Calculated properties

crystal & space group & case & functional & workfunction [eV] \\
\hline
Ir$_{4}$SrB$_{4}$(100) slab & P4$_{2}$/n, #86 & - & PBEsol & 3.3 \\
OsMn(110) slab & Pm-3m, #221 & - & r2SCAN & 4.7 \\
NbAg2 & P6/mmm & (21-30) surface & r2SCAN & 4.7 \\
Ni$_{4}$ScSi(201) slab & Cmmm, #65 & spin-restricted & r2SCAN & 4.5 \\